RPBE ΔSCF on r²SCAN+rVV10 geometries run on bare Al(111), surface Al atom (bonded to 8 Al, and to Co of the adsorbate; 0.2 Å above the adsorbate-free surface's top heavy atom; one of 2 alike) beside the adsorbed product of the step CCTBA → CO* + C11H10Co2O5* (CCTBA dissociates at its Co-C bond), coverage 0.91 per nm² (remark: its lab check passed, but had no case like this; the product may have lower forms) finished: Al 2p3/2 core-level binding energy (CLBE, Fermi-level reference, aligned to one measured peak) = 72.86 eV, ΔBE(Al 2p3/2) vs. the substrate peak = 0.21 eV
HSE06 ΔSCF on r²SCAN+rVV10 geometries run on hydroxyl-terminated alpha-Al2O3(0001) with 5.1 terminal and 5.1 bridging OH groups per square nanometer, surface Al atom (bonded to 4 O, and to O of the adsorbate; 1.6 Å below the adsorbate-free surface's top heavy atom) beside intact adsorbed EtOH, surface coverage 0.73 nm⁻² (remark: its calibration, in a metal, may not carry over; a bond of the surface opens) finished: BE(Al 2p3/2) relative to E_vac of the surface prior to adsorption (single-line experimental calibration) = 80.56 eV